DFT results

[MoOCl2(OH)(H2O)2] in water, distorted octahedron, spin multiplicity 2 | ωB97M-V/SMD//B3LYP-D4 with no outer waters | Mo–Cl Wiberg bond index (min) 0.59 | maximum Mo–Cl Wiberg bond index 0.70 | WBI for the terminal Mo–oxo bond 1.98 | Wiberg bond index (WBI) between Mo and the hydroxo ligand 0.76 | lowest Mo–O(H2O) WBI 0.18 | max. WBI(Mo–OH2) 0.30